Simulation summary

Task: estimate the r2SCAN on HSE06 geometries result for a strontium–vacancy defect pair (Sr_Zr–V_O) in monoclinic O₂Zr (charge +1, spin 1/2, on the O site with 3 Zr at a mean 2.09 Å, about C1 symmetry, nucleus: Zr with 7 O at 2.02 to 2.38 Å, 2.34 Å from the atom with the most spin) (remark: this charge is never the stable one; the isotropic part is numerically unsure by about 3 MHz; the isotropic part lacks core polarization; in a test radical the isotropic part was over 25% off the all-electron value).
Answer: ⁹¹Zr isotropic hyperfine coupling constant 10.0 MHz